{"compound": "oxidative addition reaction IrCl(CO)2 + H2 → IrH2Cl(CO)2 in the gas phase", "method": "PW6B95-D3(BJ)//ωB97X-D3(BJ)", "remark": "the same calculation in ωB97M-V missed its lab check on activation energies", "enthalpy of the singlet transition state for step 2 of 2 relative to the separated reactants at 298 K [kJ mol⁻¹]": -17.6}